Computed values

With DFT-HSE06, we obtain for Al,Ce-codoped t-HfO2 (P42/nmc) with 6.25% Al and 3.12% Ce on the cation sublattice and 1.56% of O sites vacant for charge compensation (stress-free, one quasi-random Hf29Al2CeO63 cell) (remark: not checked against measurements; the tetragonal cell is distorted, and is tetragonal only on average) a calculated band gap (counting any defect levels) of 4.14 eV.

Calculations on halite-structured Al0.67Sc0.33N with a cation-site Be occupancy of 8.33% and an anion-site O occupancy of 8.33% (stress-free, one quasi-random Al28Sc16Be4N44O4 cell) with DFT-PBEsol (remark: the same calculation in HSE06 missed its lab check) yield a calculated band gap (counting any defect levels) of 1.44 eV.

With HSE06 on r²SCAN+rVV10 geometries, we obtain for tetragonal (P42/nmc) Hf0.5Zr0.5O2 co-doped with 12.5 at.% Ga and 12.5 at.% Nb (cation basis) (stress-free, one quasi-random Hf12Zr12Ga4Nb4O64 cell) (remark: not checked against measurements; the tetragonal cell is distorted, and is tetragonal only on average) a calculated band gap (counting any defect levels) of 4.64 eV.

Calculations on a GaSe-type AlS monolayer on a polar α-In2Se3 monolayer (2×2 on √3×√3 cells, rotated by 30°, the polar layer strained to fit, the polar layer's dipole towards GaSe-type AlS, which lies on its fourfold side) with HSE06 on r²SCAN+rVV10 geometries (remark: not checked against measurements) yield a calculated band gap of 1.52 eV.